Simulation summary

intermetallic ScAl (space group Pm-3m), vacancy-mediated migration of Nb, substitutional on the Al site, paired with V_Al
functional: PBEsol on r2SCAN geometries
remark: not checked against measurements; the whole cell distorts, so it may depend on the cell's size; an upper bound; activation energies built on it missed their lab check
Em (3D): 2.75 eV
highest transition-state energy among the impurity hops, referenced to the ground-state impurity–vacancy complex: 2.17 eV

titanium silicon carbide (space group P63/mmc), Rh_{i} diffusion
functional: PBEsol on r2SCAN geometries
remark: not checked against measurements
migration energy in the (001) plane: 0.39 eV
upper bound on the barrier to 3D long-range migration, Em: 8.44 eV
formation energy of the highest transition state for Rh migration, referenced to bulk Rh: 0.62 eV

cobalt disilicide (space group Fm-3m), vacancy-mediated migration of In, substitutional on the Si site, paired with V_Si
functional: DFT-r2SCAN
remark: not checked against measurements; activation energies built on it missed their lab check
migration energy in the (1-11) plane: 1.72 eV
upper bound on the barrier to 3D long-range migration, Em: 1.74 eV
highest transition-state energy among the impurity hops, referenced to the ground-state impurity–vacancy complex: 1.72 eV

zirconium diboride (space group P6/mmm), vacancy-mediated migration of Na, substitutional on the Zr site, paired with V_Zr
functional: RPBE on r2SCAN geometries
remark: not checked against measurements; a lower, disordered structure isn't counted; activation energies built on it missed their lab check
migration energy in the (001) plane: 4.79 eV
upper bound on the barrier to 3D long-range migration, Em: 7.93 eV
highest transition-state energy among the impurity hops, referenced to the ground-state impurity–vacancy complex: 1.90 eV

zirconium nitride (space group Fm-3m), vacancy-mediated migration of Y, substitutional on the Zr site, paired with V_Zr
functional: optB86b-vdW on r2SCAN geometries
remark: not checked against measurements; activation energies built on it missed their lab check
Em (3D): 4.45 eV
highest transition-state energy among the impurity hops, referenced to the ground-state impurity–vacancy complex: 4.08 eV

MoN (space group Pnma), La migration by the vacancy mechanism, on Mo's site, paired with a vacancy of Mo, axes b < c < a
functional: optB86b-vdW on r2SCAN geometries
remark: not checked against measurements; the perfect host can distort, which makes this less sure; a structure wasn't relaxed in its final electronic state; activation energies built on it missed their lab check
migration energy along [010]: 3.52 eV
upper bound on the migration barrier within the (100) plane: 4.01 eV
upper bound on the barrier to 3D long-range migration, Em: 4.13 eV
highest transition-state energy among the impurity hops, referenced to the ground-state impurity–vacancy complex: 0.20 eV

diffusion of the interstitial N along the coincidence interface of tetragonal MoSi2(110) with Ti-terminated TiN(111), coincidence-site match of 4:9 surface cells, θ = 0.1°, TiN strain 0.9%, 0.6%
functional: DFT-PBEsol
remark: the same calculation in r2SCAN missed its lab check; an idealized interface
migration barrier along [-111]: 1.93 eV
in-plane diffusion barrier normal to [-111]: 1.93 eV
minimum migration barrier over directions, relative to the bulk value: 0.99 eV
migration barrier in the easiest direction minus the bulk's, plus the segregation energy: -2.50 eV

titanium carbide (space group Fm-3m), Na_{i} diffusion
functional: DFT-r2SCAN
remark: not checked against measurements
Em (3D): 3.11 eV
formation energy of the highest transition state for Na migration, referenced to bulk Na: 10.43 eV
E_int − E_min, with E_int for the true interstitial and E_min for the lowest-energy form, on a host site: 2.34 eV
activation energy for migration as a true interstitial, with no stop on a host atom's site: 0.77 eV

hafnium (space group P63/mmc), vacancy-mediated migration of Ag, substitutional on the Hf site, paired with V_Hf
functional: PBEsol on r2SCAN geometries
remark: not checked against measurements
migration energy in the (001) plane: 0.84 eV
upper bound on the barrier to 3D long-range migration, Em: 0.98 eV
highest transition-state energy among the impurity hops, referenced to the ground-state impurity–vacancy complex: 0.80 eV
vacancy–solute binding energy, positive for attraction: 0.07 eV

zirconium carbide (space group Fm-3m), vacancy-mediated migration of Hf, substitutional on the Zr site, paired with V_Zr
functional: RPBE on r2SCAN geometries
remark: not checked against measurements; a lower resting form isn't counted; a lower path may be missing; activation energies built on it missed their lab check
Em (3D): 4.77 eV
highest transition-state energy among the impurity hops, referenced to the ground-state impurity–vacancy complex: 4.77 eV

intermetallic Al3Ni (space group Pnma), substitutional Ni on the Al sublattice paired with a single Al vacancy
functional: DFT-r2SCAN
remark: this method missed its lab check on diffusion in compounds; its lowest form is Ni vacancy plus 2 × Ni on Al's site; a lower path may exist; the path runs obliquely to this direction
migration energy along the b axis: 1.11 eV
activation energy for diffusion along b (formation + migration), stoichiometric crystal at 300 °C: 3.57 eV
activation energy for b-axis migration, measured from the lowest-lying metastable configuration on the path: 1.02 eV
ETS for migration along [010], with the unreconstructed defect as the energy zero: 1.02 eV

molybdenum monocarbide (space group P-6m2), Re_{i} diffusion
functional: RPBE on r2SCAN geometries
remark: not checked against measurements
migration energy in the (001) plane: 2.43 eV
upper bound on the barrier to 3D long-range migration, Em: 3.59 eV
formation energy of the highest transition state for Re migration, referenced to bulk Re: 11.30 eV
E_int − E_min, with E_int for the true interstitial and E_min for the lowest-energy form, on a host site: 0.20 eV
activation energy for migration as a true interstitial, with no stop on a host atom's site: 2.23 eV

rhodium aluminide (space group Pm-3m), vacancy-mediated migration of La, substitutional on the Rh site, paired with V_Rh
functional: optB86b-vdW on r2SCAN geometries
remark: not checked against measurements; an upper bound; activation energies built on it missed their lab check
Em (3D): 3.21 eV
highest transition-state energy among the impurity hops, referenced to the ground-state impurity–vacancy complex: 0.57 eV

diffusion of the pair of substitutional C and a vacancy on Si sites in bulk fluorite NiSi2
functional: RPBE
remark: not checked against measurements; the defect's lowest form includes an antisite, and might come apart
migration activation energy: 1.33 eV

Ni2Al3 (space group P-3m1), Fe migration by the vacancy mechanism, on Al's site, paired with a vacancy of Al
functional: RPBE on r2SCAN geometries
remark: not checked against measurements; activation energies built on it missed their lab check
migration energy in the (001) plane: 0.83 eV
upper bound on the barrier to 3D long-range migration, Em: 0.92 eV
highest transition-state energy among the impurity hops, referenced to the ground-state impurity–vacancy complex: 0.92 eV

IrSi (space group Pnma), Nb migration by the interstitial mechanism, axes b < a < c
functional: DFT-r2SCAN
remark: not checked against measurements
migration energy along [010]: 1.68 eV
Em (3D): 2.06 eV
formation energy of the highest transition state for Nb migration, referenced to bulk Nb: 3.82 eV
E_int − E_min, with E_int for the true interstitial and E_min for the lowest-energy form, on a host site: 0.91 eV
activation energy for migration as a true interstitial, with no stop on a host atom's site: 0.77 eV

Ta4N3 (space group I4/mmm), Ge migration by the interstitial mechanism, vacancy-ordered rock-salt structure
functional: RPBE on r2SCAN geometries
remark: not checked against measurements; a lower path may be missing
migration energy in the (001) plane: 4.47 eV
upper bound on the barrier to 3D long-range migration, Em: 5.08 eV
formation energy of the highest transition state for Ge migration, referenced to bulk Ge: 8.81 eV

tungsten disilicide (space group I4/mmm), vacancy-mediated migration of Cd, substitutional on the Si site, paired with V_Si
functional: DFT-r2SCAN
remark: not checked against measurements; activation energies built on it missed their lab check
migration energy in the (001) plane: 0.84 eV
upper bound on the barrier to 3D long-range migration, Em: 1.69 eV
highest transition-state energy among the impurity hops, referenced to the ground-state impurity–vacancy complex: 0.51 eV

diffusion of the pair of substitutional S and a vacancy on Si sites along the coincidence interface of tetragonal MoSi2(110) with Si-terminated 3C-SiC(111), matched at 4:9 surface cells, rotated by 0.1°, SiC strained by -2% and -2.3%
functional: RPBE
remark: the same calculation in r2SCAN missed its lab check; an idealized interface
migration barrier along [-111]: 2.22 eV
in-plane diffusion barrier normal to [-111]: 2.22 eV
minimum migration barrier over directions, relative to the bulk value: 1.18 eV
migration barrier in the easiest direction minus the bulk's, plus the segregation energy: -0.62 eV

tantalum nitride (space group P-62m), vacancy-mediated migration of W, substitutional on the Ta site, paired with V_Ta
functional: optB86b-vdW on r2SCAN geometries
remark: not checked against measurements; a lower path may be missing; activation energies built on it missed their lab check
migration energy in the (001) plane: 4.35 eV
upper bound on the barrier to 3D long-range migration, Em: 5.51 eV
highest transition-state energy among the impurity hops, referenced to the ground-state impurity–vacancy complex: 4.35 eV

titanium tantalum nitride (TiTaN2) (space group I41/amd), Pt_{i} diffusion, atomically ordered alloy
functional: PBEsol on r2SCAN geometries
remark: not checked against measurements
migration energy along [100]: 1.09 eV
Em (3D): 1.32 eV
formation energy of the highest transition state for Pt migration, referenced to bulk Pt: 10.64 eV
E_int − E_min, with E_int for the true interstitial and E_min for the lowest-energy form, on a host site: 0.32 eV
activation energy for migration as a true interstitial, with no stop on a host atom's site: 0.77 eV

diffusion of the pair of substitutional S and a vacancy on Si sites along the (011) twin boundary in C54 TiSi2, in the a<b<c setting
functional: RPBE
remark: not checked against measurements
migration barrier along [100]: 1.49 eV
migration barrier along [01-1]: 1.49 eV
minimum migration barrier over directions, relative to the bulk value: 0.61 eV
migration barrier in the easiest direction minus the bulk's, plus the segregation energy: 0.01 eV

rock-salt TiN (space group Fm-3m), Ni migration by the vacancy mechanism, path: the lowest for long-range travel, on Ti's site, paired with a vacancy of Ti
functional: RPBE
remark: not checked against measurements
migration barrier Em: 2.33 eV
ΔVm (> 0 if the migration barrier rises under compression): 5.3 Å^3
rate of change of the diffusion barrier with equibiaxial tensile strain in the (001) plane, lowest value over orientations: -190 meV/%
strain derivative of the migration barrier for biaxial strain in the (001) plane (tensile positive), maximum over orientations: -101 meV/%
minimum strain derivative of the migration barrier over orientations, uniaxial stress along [100] (tensile strain positive): -82 meV/%
(∂Em/∂ε)_max over orientations, uniaxial stress along [100], tension positive: -10 meV/%

diffusion of the pair of substitutional S and a vacancy on Sc sites along the Σ5 (310)[001] symmetric tilt grain boundary in L12 Al3Sc
functional: DFT-PBEsol
remark: not checked against measurements; a lower path may exist
migration barrier along [001]: 2.30 eV